Relaxed structures from a DFT study of an As vacancy near the interface of pseudomorphic In0.5Al0.5As on In0.5Ga0.5As(001)

They can include metastable forms and reference structures, such as a clean host or a free molecule. Learned potentials proposed many of the starting structures, and made any amorphous part.

A periodic cell (Al24As95Ga24In48, charge -4, net moment 1 μB), relaxed in r2SCAN:
191
Lattice="11.8138 0 0 0 11.8138 0 0 0 35.1779" pbc="T T T"
As 4.288 1.475 0.699
As 10.193 1.484 0.698
As 1.579 4.465 0.698
As 7.489 4.471 0.702
As 4.282 7.399 0.695
As 10.189 7.388 0.701
As 1.584 10.377 0.701
As 7.479 10.377 0.697
In 5.887 0.024 2.211
In 11.794 0.025 2.2
Ga 2.932 2.971 2.173
Ga 8.844 2.98 2.18
In 5.89 5.947 2.191
In 11.796 5.931 2.2
Ga 2.94 8.895 2.184
Ga 8.828 8.884 2.172
As 1.572 1.511 3.643
As 7.481 1.519 3.646
As 10.194 4.449 3.647
As 4.29 4.453 3.612
As 1.565 7.434 3.635
As 10.172 10.358 3.623
As 7.471 7.43 3.654
As 4.298 10.349 3.659
Ga 2.933 0.026 5.132
Ga 8.825 0.019 5.13
In 5.884 3.004 5.125
In 11.787 2.976 5.145
Ga 2.937 5.938 5.087
Ga 8.834 5.939 5.124
In 11.759 8.898 5.12
In 5.893 8.898 5.188
As 4.278 1.548 6.546
As 1.559 4.501 6.548
As 1.519 10.377 6.547
As 10.187 1.488 6.582
As 7.474 4.479 6.593
As 4.269 7.384 6.578
As 10.177 7.413 6.588
As 7.456 10.421 6.634
Ga 2.847 2.965 8.035
Ga 2.867 8.881 8.035
In 0.041 0.112 8.106
In 5.796 0.089 8.143
Ga 8.841 2.978 8.062
In 5.88 5.948 8.103
In 11.767 5.923 8.07
Ga 8.836 8.91 8.081
Ga 4.383 10.173 9.389
As 1.8 1.365 9.549
As 7.498 1.523 9.524
As 4.307 4.397 9.5
As 10.232 4.403 9.526
As 1.551 7.369 9.509
As 10.267 10.343 9.517
As 7.472 7.439 9.569
In 0.117 2.859 10.876
Ga 2.96 5.893 10.949
Ga 8.868 5.907 10.97
Ga 8.872 11.811 10.954
In 5.834 2.889 11.069
In 0.084 8.918 11.064
In 5.831 8.928 11.091
As 4.163 1.322 12.309
As 1.846 10.411 12.278
As 10.294 1.44 12.41
As 1.618 4.392 12.423
As 7.519 4.404 12.427
As 10.24 7.383 12.43
As 4.313 7.307 12.498
As 7.531 10.355 12.49
In 5.856 0.08 13.834
Ga 3.066 2.89 13.822
Ga 2.887 8.847 13.841
In 0.141 11.703 13.774
Ga 8.908 2.916 13.852
In 0.024 5.878 13.867
In 5.932 5.853 13.92
Ga 8.9 8.867 13.898
As 1.622 1.457 15.319
As 7.53 1.457 15.347
As 4.324 10.307 15.325
As 10.292 10.337 15.345
As 4.326 4.386 15.389
As 10.239 4.402 15.351
As 1.605 7.347 15.376
As 7.522 7.379 15.363
In 0.031 2.913 16.784
In 5.938 2.919 16.817
Ga 2.971 5.878 16.811
Ga 8.879 5.89 16.794
In 0.021 8.835 16.818
In 5.91 8.86 16.797
Ga 2.974 11.79 16.763
Ga 8.899 11.798 16.778
As 4.321 1.442 18.289
As 10.234 1.461 18.29
As 1.607 4.399 18.294
As 7.523 4.417 18.295
As 4.322 7.37 18.294
As 10.226 7.361 18.299
As 1.621 10.324 18.289
As 7.529 10.324 18.278
Al 2.968 2.926 19.732
Al 8.876 2.937 19.735
In 0.012 5.882 19.743
In 5.917 5.892 19.743
Al 2.966 8.846 19.737
Al 8.868 8.844 19.732
In 0.015 11.793 19.738
In 5.924 11.79 19.737
As 1.611 1.463 21.223
As 7.517 1.467 21.219
As 4.308 4.409 21.218
As 10.216 4.41 21.226
As 1.609 7.373 21.22
As 7.516 7.376 21.223
As 4.314 10.318 21.224
As 10.215 10.319 21.218
In 0.008 2.938 22.682
In 5.912 2.94 22.679
Al 2.959 5.894 22.668
Al 8.864 5.895 22.672
In 0.004 8.847 22.679
In 5.912 8.847 22.685
Al 2.96 11.799 22.672
Al 8.866 11.802 22.668
As 4.304 1.461 24.153
As 10.21 1.46 24.153
As 1.603 4.429 24.153
As 7.508 4.428 24.154
As 4.302 7.366 24.153
As 10.21 7.368 24.154
As 1.601 10.334 24.153
As 7.51 10.337 24.153
Al 2.953 2.946 25.604
Al 8.86 2.948 25.603
In -0.001 5.9 25.623
In 5.905 5.9 25.624
Al 2.952 8.853 25.604
Al 8.859 8.854 25.604
In -0.001 11.807 25.623
In 5.907 11.808 25.624
As 1.597 1.484 27.084
As 7.505 1.485 27.083
As 4.295 4.418 27.082
As 10.202 4.419 27.082
As 1.597 7.391 27.083
As 7.503 7.391 27.084
As 4.295 10.325 27.082
As 10.202 10.325 27.082
Al 2.949 0.003 28.537
Al 8.856 0.002 28.538
Al 2.948 5.909 28.538
Al 8.856 5.91 28.537
In 5.904 2.958 28.561
In 11.809 2.957 28.562
In 5.902 8.865 28.562
In 11.809 8.864 28.561
As 4.293 1.474 30.012
As 10.201 1.471 30.014
As 1.593 4.45 30.016
As 7.5 4.451 30.015
As 4.293 7.378 30.014
As 10.2 7.38 30.013
As 1.592 10.357 30.014
As 7.5 10.357 30.016
In 5.898 0.015 31.502
In 11.805 0.012 31.506
Al 2.946 2.966 31.472
Al 8.85 2.963 31.472
In 5.898 5.919 31.506
In 11.805 5.92 31.503
Al 2.942 8.87 31.47
Al 8.853 8.873 31.473
As 1.591 1.508 32.947
As 7.496 1.508 32.95
As 4.288 4.431 32.949
As 10.194 4.431 32.943
As 1.588 7.414 32.95
As 7.497 7.416 32.948
As 4.285 10.34 32.937
As 10.196 10.338 32.949
Al 2.94 0.017 34.406
Al 8.845 0.018 34.41
In 5.892 2.972 34.449
In 11.797 2.971 34.442
Al 2.939 5.926 34.41
Al 8.846 5.924 34.407
In 5.887 8.884 34.438
In 11.8 8.879 34.45

A periodic cell (Al24As95Ga24In48, charge -3), relaxed in r2SCAN:
191
Lattice="11.8138 0 0 0 11.8138 0 0 0 35.1779" pbc="T T T"
As 4.282 1.471 0.698
As 10.187 1.481 0.699
As 1.575 4.462 0.697
As 7.486 4.467 0.7
As 4.278 7.396 0.696
As 10.184 7.384 0.701
As 1.581 10.374 0.699
As 7.474 10.373 0.695
In 5.879 0.017 2.213
In 11.787 0.019 2.203
Ga 2.925 2.965 2.173
Ga 8.834 2.974 2.182
In 5.883 5.94 2.195
In 11.788 5.924 2.202
Ga 2.93 8.888 2.185
Ga 8.821 8.878 2.173
As 1.567 1.506 3.639
As 7.474 1.514 3.641
As 4.284 4.444 3.608
As 10.188 4.441 3.643
As 1.559 7.428 3.631
As 10.167 10.351 3.619
As 7.466 7.425 3.651
As 4.291 10.341 3.655
Ga 2.925 0.018 5.132
Ga 8.818 0.011 5.129
In 5.878 2.997 5.127
In 11.781 2.969 5.147
Ga 2.93 5.929 5.086
Ga 8.826 5.932 5.124
In 11.754 8.891 5.12
In 5.886 8.89 5.189
As 4.272 1.54 6.543
As 1.554 4.496 6.545
As 1.513 10.371 6.545
As 10.18 1.481 6.579
As 7.468 4.474 6.591
As 4.264 7.374 6.573
As 10.173 7.406 6.585
As 7.451 10.416 6.631
Ga 2.841 2.958 8.035
Ga 2.864 8.872 8.031
In 0.034 0.106 8.105
In 5.792 0.086 8.143
Ga 8.835 2.973 8.062
In 5.874 5.942 8.104
In 11.763 5.918 8.071
Ga 8.83 8.904 8.08
Ga 4.383 10.163 9.383
As 1.794 1.359 9.546
As 7.494 1.52 9.524
As 4.303 4.391 9.499
As 10.228 4.399 9.523
As 1.547 7.365 9.507
As 10.262 10.338 9.515
As 7.466 7.436 9.566
In 0.117 2.859 10.876
Ga 2.958 5.89 10.948
Ga 8.867 5.906 10.968
Ga 8.87 11.809 10.954
In 5.833 2.887 11.071
In 0.085 8.919 11.064
In 5.831 8.928 11.093
As 4.164 1.323 12.313
As 1.849 10.415 12.275
As 10.294 1.441 12.408
As 1.619 4.393 12.423
As 7.52 4.406 12.425
As 10.241 7.384 12.426
As 4.313 7.307 12.496
As 7.531 10.355 12.49
In 5.86 0.083 13.836
Ga 3.068 2.893 13.824
Ga 2.889 8.851 13.839
In 0.144 11.707 13.772
Ga 8.909 2.918 13.852
In 0.027 5.883 13.864
In 5.934 5.855 13.92
Ga 8.903 8.869 13.897
As 1.625 1.461 15.32
As 7.534 1.46 15.348
As 4.329 10.31 15.325
As 10.296 10.341 15.343
As 4.329 4.39 15.39
As 10.245 4.406 15.35
As 1.609 7.351 15.374
As 7.526 7.381 15.362
In 0.036 2.917 16.785
In 5.942 2.924 16.818
Ga 2.976 5.884 16.81
Ga 8.882 5.892 16.792
In 0.026 8.84 16.816
In 5.915 8.864 16.798
Ga 2.977 11.793 16.762
Ga 8.905 11.802 16.777
As 4.326 1.447 18.289
As 10.239 1.466 18.291
As 1.614 4.406 18.294
As 7.529 4.423 18.296
As 4.327 7.375 18.296
As 10.232 7.365 18.296
As 1.627 10.33 18.29
As 7.536 10.33 18.278
Al 2.974 2.932 19.732
Al 8.882 2.943 19.735
In 0.018 5.887 19.741
In 5.923 5.898 19.742
Al 8.875 8.85 19.732
Al 2.972 8.854 19.737
In 0.022 11.799 19.737
In 5.93 11.795 19.735
As 1.617 1.471 21.225
As 7.523 1.474 21.219
As 4.317 4.415 21.221
As 10.224 4.417 21.228
As 1.615 7.38 21.22
As 7.522 7.383 21.224
As 4.322 10.325 21.227
As 10.224 10.324 21.22
In 0.013 2.943 22.683
In 5.918 2.945 22.68
Al 2.964 5.899 22.668
Al 8.87 5.902 22.671
In 0.01 8.851 22.68
In 5.917 8.852 22.686
Al 2.967 11.806 22.672
Al 8.871 11.807 22.668
As 4.311 1.467 24.156
As 10.217 1.466 24.154
As 1.609 4.435 24.154
As 7.514 4.435 24.154
As 4.309 7.372 24.155
As 10.216 7.374 24.155
As 1.608 10.34 24.153
As 7.516 10.343 24.154
Al 2.957 2.953 25.605
Al 8.864 2.952 25.604
In 0.003 5.904 25.623
In 5.91 5.903 25.624
Al 2.956 8.858 25.605
Al 8.863 8.86 25.605
In 0.004 11.81 25.623
In 5.911 11.811 25.625
As 1.6 1.49 27.084
As 7.508 1.49 27.084
As 4.302 4.423 27.085
As 10.209 4.423 27.085
As 1.6 7.396 27.084
As 7.507 7.397 27.084
As 4.302 10.329 27.085
As 10.209 10.33 27.085
Al 2.949 0.004 28.539
Al 8.856 0.004 28.539
Al 2.949 5.91 28.539
Al 8.855 5.911 28.539
In 5.902 2.956 28.564
In 11.809 2.955 28.565
In 5.902 8.863 28.566
In 11.808 8.862 28.564
As 4.294 1.474 30.015
As 10.201 1.472 30.016
As 1.593 4.451 30.015
As 7.499 4.452 30.014
As 4.294 7.378 30.015
As 10.2 7.379 30.016
As 1.591 10.358 30.013
As 7.501 10.358 30.015
In 5.896 0.01 31.503
In 11.801 0.006 31.506
Al 2.942 2.964 31.475
Al 8.847 2.963 31.473
In 5.894 5.914 31.507
In 11.802 5.915 31.505
Al 2.939 8.869 31.471
Al 8.849 8.87 31.476
As 1.585 1.505 32.944
As 7.491 1.506 32.946
As 4.287 4.429 32.95
As 10.193 4.429 32.944
As 1.583 7.412 32.946
As 7.491 7.413 32.946
As 4.284 10.337 32.937
As 10.194 10.335 32.95
Al 2.934 0.013 34.406
Al 8.839 0.015 34.412
In 11.792 2.966 34.444
Al 2.933 5.923 34.412
Al 8.841 5.921 34.408
In 5.882 8.878 34.44
In 5.887 2.966 34.452
In 11.795 8.873 34.453

A periodic cell (Al24As95Ga24In48, charge -2, net moment 1 μB), relaxed in r2SCAN:
191
Lattice="11.8138 0 0 0 11.8138 0 0 0 35.1779" pbc="T T T"
As 4.279 1.466 0.708
As 10.188 1.469 0.71
As 1.576 4.444 0.708
As 7.482 4.453 0.71
As 4.279 7.374 0.708
As 10.18 7.379 0.711
As 1.573 10.359 0.711
As 7.472 10.359 0.701
In 5.875 0.003 2.207
In 11.781 0.003 2.213
Ga 2.924 2.95 2.187
Ga 8.832 2.96 2.183
In 5.877 5.912 2.208
In 11.784 5.909 2.196
Ga 2.926 8.867 2.183
Ga 8.813 8.868 2.179
As 7.468 1.497 3.647
As 4.283 4.418 3.647
As 10.185 4.429 3.647
As 1.559 7.403 3.636
As 10.153 10.341 3.641
As 1.571 1.481 3.656
As 7.455 7.412 3.66
As 4.288 10.324 3.652
Ga 8.804 0.01 5.141
In 11.778 2.952 5.137
Ga 2.921 5.917 5.104
Ga 8.817 5.917 5.116
In 11.75 8.866 5.11
Ga 2.926 11.795 5.137
In 5.874 2.951 5.153
In 5.868 8.875 5.186
As 4.284 1.462 6.594
As 10.178 1.474 6.584
As 1.562 4.454 6.555
As 7.461 4.46 6.591
As 4.245 7.384 6.6
As 10.172 7.385 6.577
As 1.503 10.346 6.553
As 7.433 10.388 6.647
Ga 2.856 2.924 8.046
In 11.75 5.88 8.047
In 0.028 0.092 8.098
Ga 8.836 2.971 8.052
In 5.856 5.923 8.088
Ga 2.796 8.828 8.063
Ga 8.848 8.898 8.064
In 5.858 0.057 8.225
As 4.303 4.378 9.498
As 10.222 4.388 9.524
As 1.5 7.324 9.516
As 7.471 7.425 9.522
Ga 4.159 10.27 9.481
As 10.261 10.333 9.513
As 1.791 1.331 9.551
As 7.515 1.541 9.561
In 0.127 2.86 10.887
Ga 2.949 5.877 10.929
Ga 8.9 0.009 10.958
Ga 8.868 5.909 10.976
In 5.832 2.904 11.091
In 0.076 8.919 11.065
In 5.925 8.938 11.059
As 1.866 10.421 12.23
As 4.162 1.334 12.31
As 10.303 1.458 12.414
As 1.621 4.403 12.423
As 7.521 4.422 12.426
As 4.306 7.361 12.422
As 10.234 7.391 12.425
As 7.538 10.402 12.49
In 5.85 0.111 13.85
Ga 3.073 2.908 13.825
Ga 2.9 8.88 13.824
In 0.173 11.734 13.755
Ga 8.912 2.936 13.861
In 0.027 5.894 13.867
In 5.941 5.907 13.889
Ga 8.903 8.875 13.896
As 1.638 1.476 15.317
As 7.537 1.48 15.344
As 10.249 4.419 15.349
As 1.618 7.375 15.349
As 4.333 10.322 15.32
As 10.31 10.36 15.312
As 4.336 4.432 15.356
As 7.525 7.404 15.359
Ga 8.916 0.002 16.767
In 0.04 2.928 16.788
In 5.945 2.959 16.803
Ga 2.979 5.908 16.798
Ga 8.885 5.906 16.791
In 0.03 8.858 16.803
In 5.916 8.881 16.805
Ga 2.983 11.805 16.765
As 4.334 1.469 18.269
As 10.245 1.474 18.282
As 1.621 4.425 18.277
As 7.531 4.441 18.289
As 4.33 7.386 18.288
As 10.24 7.38 18.28
As 1.627 10.344 18.279
As 7.545 10.348 18.265
In 5.937 0.002 19.727
Al 2.979 2.947 19.722
Al 8.886 2.954 19.728
In 0.023 5.9 19.736
In 5.925 5.911 19.745
Al 2.973 8.865 19.732
Al 8.881 8.862 19.724
In 0.025 11.809 19.739
As 1.623 1.485 21.213
As 7.528 1.487 21.213
As 4.32 4.423 21.214
As 10.23 4.426 21.216
As 1.618 7.392 21.213
As 7.527 7.397 21.215
As 4.328 10.337 21.211
As 10.228 10.331 21.214
Al 2.971 0.002 22.664
Al 8.874 0.001 22.664
In 0.016 2.952 22.68
In 5.92 2.952 22.68
Al 2.966 5.907 22.664
Al 8.874 5.91 22.665
In 0.012 8.858 22.681
In 5.92 8.863 22.682
As 10.221 1.471 24.149
As 1.612 4.442 24.149
As 7.518 4.443 24.148
As 4.313 7.378 24.148
As 1.613 10.349 24.146
As 7.519 10.351 24.149
As 4.314 1.472 24.151
As 10.219 7.378 24.151
In 0.006 -0.001 25.621
In 5.912 0 25.624
Al 2.959 2.956 25.603
Al 8.866 2.956 25.601
In 0.005 5.906 25.623
In 5.911 5.908 25.622
Al 2.958 8.862 25.601
Al 8.864 8.863 25.603
As 1.603 1.491 27.083
As 7.51 1.492 27.083
As 4.304 4.424 27.084
As 10.211 4.424 27.084
As 1.603 7.398 27.082
As 7.509 7.399 27.083
As 4.304 10.33 27.084
As 10.211 10.332 27.083
Al 2.949 0.002 28.539
Al 8.856 0.004 28.539
Al 2.949 5.91 28.539
Al 8.856 5.91 28.539
In 5.903 2.954 28.564
In 11.809 2.954 28.564
In 5.902 8.861 28.566
In 11.809 8.861 28.563
As 4.295 1.47 30.018
As 10.201 1.47 30.019
As 1.594 4.447 30.017
As 7.501 4.447 30.017
As 4.294 7.376 30.019
As 10.202 7.377 30.018
As 1.593 10.353 30.016
As 7.501 10.355 30.018
In 5.893 0.002 31.506
In 11.8 0.001 31.505
Al 2.941 2.957 31.477
Al 8.847 2.958 31.478
In 5.893 5.908 31.505
In 11.8 5.909 31.505
Al 2.937 8.863 31.477
Al 8.847 8.864 31.477
As 1.585 1.495 32.95
As 7.491 1.497 32.953
As 4.287 4.422 32.953
As 10.193 4.423 32.954
As 1.583 7.401 32.955
As 7.491 7.402 32.951
As 4.282 10.33 32.95
As 10.194 10.33 32.954
Al 2.929 0.004 34.415
Al 8.838 0.005 34.416
In 11.792 2.954 34.445
Al 2.931 5.909 34.416
Al 8.837 5.912 34.415
In 5.88 8.862 34.442
In 5.884 2.956 34.45
In 11.79 8.863 34.451

A periodic cell (Al24As95Ga24In48, charge -2, net moment 1 μB), relaxed in r2SCAN:
191
Lattice="11.8138 0 0 0 11.8138 0 0 0 35.1779" pbc="T T T"
As 4.289 1.409 0.71
As 10.183 1.42 0.738
As 1.591 4.399 0.721
As 7.487 4.401 0.735
As 10.193 7.335 0.712
As 1.572 10.317 0.743
As 7.475 10.315 0.716
As 4.295 7.305 0.755
Ga 2.936 2.886 2.188
Ga 8.818 2.896 2.226
In 11.789 5.863 2.202
Ga 2.944 8.825 2.213
Ga 8.826 8.815 2.187
In 5.869 11.759 2.232
In 5.876 5.816 2.275
In 11.759 11.758 2.257
As 1.579 7.335 3.642
As 1.565 1.45 3.661
As 7.462 1.414 3.696
As 4.317 4.253 3.709
As 10.196 4.377 3.653
As 7.483 7.349 3.658
As 4.289 10.283 3.693
As 10.123 10.287 3.684
Ga 2.953 5.816 5.074
Ga 8.83 5.849 5.126
In 11.764 8.809 5.099
In 11.774 2.906 5.158
In 5.957 8.856 5.188
Ga 8.728 11.715 5.241
Ga 2.908 11.791 5.156
In 5.86 2.748 5.308
As 4.296 7.297 6.479
As 1.524 10.295 6.531
As 10.163 1.435 6.594
As 1.577 4.405 6.569
As 7.481 4.368 6.599
As 10.189 7.34 6.571
As 4.295 1.203 6.817
As 7.274 10.419 6.81
Ga 3.169 8.993 7.931
Ga 2.934 2.906 8.019
In 5.881 5.892 8.015
Ga 8.808 8.884 7.975
In 11.8 11.794 8.037
Ga 8.774 2.859 8.118
In 0.04 5.945 8.057
In 4.87 11.001 8.765
As 7.3 1.269 9.332
As 1.697 7.489 9.4
As 1.549 1.513 9.504
As 4.312 4.402 9.489
As 10.203 4.444 9.462
As 7.501 7.387 9.462
As 10.197 10.326 9.493
Ga 3.188 0.145 10.827
In 5.973 9.105 10.761
Ga 8.816 0.089 10.869
In 6.007 2.923 10.876
Ga 8.888 5.947 10.935
Ga 2.988 5.98 10.879
In 0.084 8.916 10.902
In 11.81 3.027 10.963
As 4.38 7.54 12.267
As 1.72 10.449 12.295
As 10.224 1.513 12.391
As 1.63 4.515 12.392
As 7.523 4.472 12.385
As 10.268 7.448 12.381
As 7.55 10.408 12.419
As 4.359 1.612 12.456
In 0.078 0.053 13.79
Ga 8.886 3.003 13.847
In 5.934 6.026 13.772
Ga 2.993 8.939 13.783
Ga 8.911 8.923 13.848
In 5.932 0.067 13.855
Ga 2.993 3.066 13.877
In 0.027 5.971 13.857
As 1.627 1.546 15.316
As 7.53 1.539 15.339
As 10.25 4.476 15.329
As 4.362 4.554 15.318
As 7.537 7.444 15.313
As 1.64 7.467 15.301
As 4.34 10.383 15.319
As 10.287 10.404 15.309
Ga 2.981 0.055 16.764
Ga 8.906 0.055 16.766
In 0.027 2.999 16.794
In 5.931 3.033 16.776
Ga 2.987 5.994 16.775
Ga 8.885 5.956 16.771
In 0.042 8.92 16.784
In 5.937 8.913 16.781
As 4.337 1.532 18.252
As 10.245 1.519 18.275
As 1.632 4.494 18.254
As 7.533 4.488 18.272
As 4.341 7.442 18.279
As 10.249 7.429 18.255
As 1.632 10.396 18.27
As 7.542 10.391 18.255
In 0.024 0.039 19.739
In 5.932 0.047 19.717
Al 2.974 3 19.71
Al 8.88 2.995 19.721
In 0.022 5.947 19.727
In 5.926 5.95 19.738
Al 2.978 8.912 19.726
Al 8.886 8.9 19.711
As 1.627 1.526 21.203
As 7.53 1.52 21.204
As 4.325 4.457 21.205
As 10.235 4.459 21.204
As 1.624 7.429 21.203
As 7.534 7.431 21.204
As 4.334 10.375 21.204
As 10.233 10.361 21.205
Al 2.97 0.032 22.66
Al 8.873 0.025 22.66
In 0.013 2.98 22.68
In 5.919 2.978 22.68
Al 2.966 5.934 22.66
Al 8.875 5.934 22.66
In 0.013 8.884 22.681
In 5.922 8.889 22.679
As 4.318 1.489 24.148
As 10.225 1.487 24.144
As 1.617 4.462 24.145
As 7.524 4.461 24.143
As 4.319 7.395 24.143
As 10.225 7.394 24.147
As 1.618 10.37 24.142
As 7.524 10.368 24.146
In 0.005 0.009 25.627
In 5.911 0.009 25.628
Al 2.958 2.966 25.604
Al 8.865 2.964 25.603
In 0.004 5.916 25.628
In 5.911 5.916 25.627
Al 2.959 8.872 25.601
Al 8.866 8.871 25.604
As 1.608 1.494 27.085
As 7.515 1.494 27.085
As 4.31 4.422 27.087
As 10.216 4.423 27.085
As 1.609 7.401 27.083
As 7.516 7.4 27.085
As 4.309 10.33 27.086
As 10.216 10.33 27.086
Al 2.95 5.902 28.545
Al 8.858 5.902 28.546
Al 2.95 11.809 28.546
Al 8.855 11.808 28.547
In 5.902 2.944 28.578
In 11.81 2.948 28.574
In 5.904 8.854 28.574
In 11.809 8.852 28.575
As 4.3 1.449 30.031
As 10.207 1.453 30.023
As 1.6 4.433 30.026
As 7.508 4.433 30.023
As 4.301 7.358 30.022
As 10.209 7.358 30.028
As 1.599 10.339 30.023
As 7.505 10.339 30.028
Al 2.94 2.933 31.492
Al 8.849 2.933 31.487
In 5.894 5.884 31.518
In 11.802 5.883 31.527
Al 2.941 8.837 31.485
Al 8.848 8.839 31.492
In 5.89 11.785 31.531
In 11.799 11.792 31.518
As 1.587 1.462 32.965
As 7.498 1.466 32.962
As 4.294 4.391 32.965
As 10.2 4.386 32.969
As 1.596 7.372 32.967
As 7.497 7.368 32.965
As 4.287 10.282 32.973
As 10.2 10.299 32.966
Al 2.94 5.873 34.436
Al 8.837 5.867 34.434
Al 2.925 11.771 34.432
Al 8.836 11.78 34.432
In 5.889 2.917 34.467
In 11.79 2.909 34.476
In 5.881 8.805 34.478
In 11.8 8.831 34.465

A periodic cell (Al24As95Ga24In48, charge -1), relaxed in r2SCAN:
191
Lattice="11.8138 0 0 0 11.8138 0 0 0 35.1779" pbc="T T T"
As 4.295 1.405 0.698
As 10.19 1.418 0.728
As 1.593 4.398 0.71
As 7.494 4.389 0.717
As 4.296 7.307 0.747
As 10.199 7.335 0.704
As 1.571 10.309 0.737
As 7.478 10.312 0.704
Ga 2.941 2.886 2.163
Ga 8.832 2.899 2.203
In 5.88 5.804 2.24
In 11.795 5.862 2.186
Ga 2.939 8.818 2.2
Ga 8.829 8.817 2.164
In 5.874 11.756 2.211
In 11.763 11.755 2.241
As 1.572 1.453 3.641
As 10.208 4.373 3.646
As 1.579 7.327 3.643
As 7.503 7.321 3.623
As 7.46 1.427 3.675
As 4.317 4.259 3.686
As 4.286 10.287 3.674
As 10.124 10.286 3.677
In 11.789 2.904 5.141
Ga 2.957 5.803 5.066
Ga 8.845 5.843 5.113
In 5.923 8.784 5.105
In 11.763 8.806 5.09
Ga 2.908 11.801 5.13
Ga 8.756 11.759 5.195
In 5.871 2.781 5.275
As 4.286 7.287 6.48
As 1.528 10.305 6.505
As 10.177 1.444 6.595
As 1.593 4.381 6.581
As 7.489 4.38 6.595
As 10.204 7.326 6.573
As 7.347 10.306 6.687
As 4.318 1.225 6.779
Ga 3.235 9.086 7.895
Ga 2.996 2.919 8.027
In 5.902 5.917 8.007
Ga 8.818 8.822 7.999
In 11.78 11.746 8.014
Ga 8.793 2.879 8.101
In 0.077 5.954 8.057
In 5.299 10.982 8.416
As 7.332 1.275 9.328
As 1.74 7.531 9.374
As 1.572 1.471 9.481
As 4.322 4.434 9.492
As 10.215 4.461 9.46
As 7.439 7.437 9.517
As 10.174 10.319 9.491
In 5.896 9.28 10.736
In 6.004 2.932 10.836
Ga 8.814 0.08 10.897
Ga 2.989 6.019 10.886
Ga 8.862 5.951 10.935
In 0.042 8.865 10.859
In 0.001 3.031 10.962
Ga 2.784 0.319 11.239
As 4.394 7.586 12.252
As 10.223 1.522 12.391
As 1.641 4.519 12.382
As 7.505 4.46 12.383
As 10.257 7.427 12.39
As 1.597 10.362 12.405
As 7.563 10.396 12.442
As 4.4 1.61 12.485
In 5.929 6.042 13.759
Ga 3.018 8.903 13.841
In 5.957 0.027 13.903
In 0 0.072 13.877
Ga 8.877 3.007 13.854
Ga 2.98 3.082 13.898
In 0.024 5.954 13.865
Ga 8.91 8.907 13.865
As 1.623 1.549 15.328
As 10.243 4.47 15.335
As 4.37 4.559 15.314
As 1.63 7.446 15.319
As 7.531 7.433 15.32
As 4.334 10.377 15.348
As 7.531 1.544 15.353
As 10.258 10.377 15.355
Ga 2.974 0.056 16.79
Ga 8.888 0.051 16.799
In 0.019 3 16.814
In 5.928 3.035 16.791
Ga 8.88 5.949 16.784
Ga 2.981 5.977 16.791
In 0.045 8.906 16.814
In 5.939 8.897 16.804
As 4.336 1.531 18.259
As 10.243 1.512 18.285
As 1.626 4.488 18.266
As 7.53 4.485 18.281
As 4.337 7.428 18.285
As 10.243 7.417 18.266
As 1.631 10.394 18.283
As 7.529 10.385 18.273
In 5.923 0.043 19.737
Al 2.97 2.994 19.723
Al 8.877 2.989 19.732
In 0.017 5.941 19.746
Al 2.978 8.904 19.736
Al 8.882 8.893 19.724
In 0.019 0.033 19.757
In 5.924 5.943 19.756
As 1.624 1.521 21.209
As 7.527 1.516 21.21
As 4.322 4.448 21.212
As 10.232 4.45 21.212
As 1.622 7.426 21.209
As 7.531 7.426 21.211
As 4.329 10.366 21.213
As 10.23 10.353 21.212
Al 2.966 0.026 22.668
Al 8.871 0.02 22.666
In 0.012 2.974 22.692
In 5.917 2.972 22.691
Al 2.965 5.929 22.666
Al 8.873 5.929 22.667
In 0.012 8.879 22.692
In 5.921 8.884 22.691
As 10.223 1.48 24.147
As 1.616 4.458 24.148
As 7.522 4.457 24.147
As 4.317 7.389 24.146
As 10.223 7.387 24.149
As 1.616 10.365 24.147
As 7.523 10.365 24.15
As 4.317 1.482 24.151
In 0.003 0.004 25.632
In 5.91 0.005 25.633
Al 2.958 2.961 25.606
Al 8.864 2.959 25.605
In 0.004 5.911 25.632
In 5.91 5.911 25.631
Al 2.958 8.867 25.605
Al 8.865 8.867 25.606
As 1.608 1.489 27.084
As 7.515 1.489 27.085
As 4.31 4.417 27.087
As 10.216 4.418 27.085
As 1.608 7.396 27.084
As 7.516 7.395 27.084
As 4.309 10.325 27.086
As 10.215 10.324 27.087
Al 2.95 5.897 28.543
Al 8.859 5.898 28.544
Al 2.95 11.805 28.544
Al 8.856 11.804 28.545
In 5.902 2.94 28.575
In 11.811 2.943 28.572
In 5.904 8.849 28.571
In 11.809 8.848 28.572
As 4.301 1.445 30.027
As 10.209 1.45 30.019
As 1.601 4.428 30.023
As 7.509 4.428 30.02
As 4.302 7.354 30.019
As 10.209 7.354 30.026
As 1.6 10.335 30.02
As 7.506 10.333 30.024
Al 2.942 2.929 31.487
Al 8.852 2.93 31.48
In 5.897 5.881 31.509
In 11.805 5.88 31.517
Al 2.943 8.833 31.477
Al 8.85 8.836 31.486
In 5.891 11.78 31.52
In 11.802 11.789 31.508
As 1.59 1.456 32.96
As 7.502 1.459 32.952
As 4.297 4.389 32.959
As 10.203 4.384 32.963
As 1.599 7.368 32.959
As 7.498 7.364 32.96
As 4.287 10.28 32.966
As 10.202 10.297 32.959
In 5.893 2.909 34.445
Al 2.943 5.871 34.424
Al 8.842 5.866 34.422
In 11.803 8.827 34.447
Al 2.926 11.765 34.423
Al 8.84 11.778 34.42
In 11.794 2.908 34.459
In 5.881 8.803 34.462
